DFT results

Q: What does SCAN give for MgLa2CoAu [P4/mmm]?
A: The N(E) within ~0.2 eV of E_F is 0.571 states/eV per atom.